| formula | space group | functional | field gradient Vzz (Ni) [×10²¹ V/m²] | field gradient's asymmetry (Ni) | quadrupole coupling size (Ni) [MHz] | highest NQR line (Ni) [MHz] | field gradient Vzz (In) [×10²¹ V/m²] | field gradient's asymmetry (In) |
|---|---|---|---|---|---|---|---|---|
| Pt₂NiIn | I4/mmm, tetragonal | r2SCAN meta-GGA | -10.2 | 0.13 | 39.9 | 20.0 | -4.35 | 0.52 |